Computed values

Q: What does ωB97X-V give for the TS of the silylation MoF5(g) + SiHCl3(g) → Mo(SiCl3)F4(g) + HF(g) (on the doublet potential energy surface)?
A: The d(H–F) of the forming bond is 1.20 Å and the Mayer bond order of the forming H-F bond is 0.39.

Task: estimate the ωB97X-D3(BJ) result for the transition state for the gas-phase protolysis reaction RuOF4 + H2O2 → RuO(OOH)F3 + HF (on the S = 0 spin surface).
Answer: d(H–F) of the forming bond 1.21 Å and Mayer bond order of the forming H-F bond 0.41

Q: What does ωB97X-D3(BJ) give for the product complex of the gas-phase protolysis PtF6 + HCl → PtClF5 + HF (triplet)?
A: The r(H–F) for the bond made in the reaction is 0.98 Å and the MBO of the H–F bond that forms in the reaction is 0.81.

Task: estimate the ωB97X-D3(BJ) result for an intermediate local minimum on the potential energy surface of the gas-phase protolysis RhF6 + CH3SH → Rh(CH3S)F5 + HF (quartet, whose only reacting bonds are the old Rh-F and the new H-F).
Answer: r(H–F) for the bond made in the reaction 1.01 Å and MBO of the H–F bond that forms in the reaction 0.72

Task: estimate the ωB97X-D3(BJ) result for the In(NH2)F2···NH3 precursor complex on the gas-phase protolysis pathway to In(NH2)2F + HF (S = 0).
Answer: r(H–F) for the bond made in the reaction 2.72 Å and MBO of the H–F bond that forms in the reaction 0.00

Q: What does ωB97X-D3(BJ) give for the gas-phase addition WOF4 + HF → W(OH)F5?
A: The product H-F distance for the bond that was broken is 3.36 Å, the H-F Mayer BO (cleaved bond, product) is 0.00, the newly formed W–F bond distance in the product is 1.85 Å, the MBO(W–F) for the new bond in the product is 1.06, the newly formed H–O bond distance in the product is 0.96 Å and the MBO(H–O) for the new bond in the product is 0.93.

Q: What does ωB97X-D3(BJ) give for the product complex for the gas-phase protonolysis reaction GaClF2 + HCl → GaCl2F + HF (S = 0)?
A: The r(H–F) for the bond made in the reaction is 0.94 Å and the MBO of the H–F bond that forms in the reaction is 0.91.